DFT results

crystal, case, method, ⟨S²⟩ at 0.45 Å, ⟨S²⟩ at 0.5 Å, ⟨S²⟩ at 0.6 Å, ⟨S²⟩ at 0.7 Å, ⟨S²⟩ at 0.8 Å, ⟨S²⟩ at 0.9 Å
pair of neutral C and Xe atoms in vacuum, "lowest state identified, spin-unrestricted SCF", scalar-relativistic r2SCAN, 2.00, 2.01, 0.00, 0.00, 0.00, 2.01